CH3N* → CH3* + N* on TiN(100) (N/Ti-terminated) / harmonic transition-state theory on optB88-vdW//rev-vdW-DF2 (remark: the same calculation in rev-vdW-DF2 missed its lab check on barriers) / decadic logarithm of the forward rate coefficient in s⁻¹ at 200 °C: -15.5 / decadic logarithm of the forward rate coefficient in s⁻¹ at 300 °C: -10.7 / decadic logarithm of the forward rate coefficient in s⁻¹ at 400 °C: -7.3 / log10(k_rev/s⁻¹) at 300 °C, per site at unit coverages: -0.4
the reaction CH3CH2CH* → CH3CH2C* + H* on Al/Sc-terminated Al3Sc(111) / rev-vdW-DF2 / C-H bond length in the transition state (breaking bond): 1.71 Å / imaginary frequency of the transition state (magnitude, rigid slab): 1008 cm^-1 / Bader charge on the adsorbate in the transition state (net): -1.92 e / ZPE difference between transition state and initial state: -0.17 eV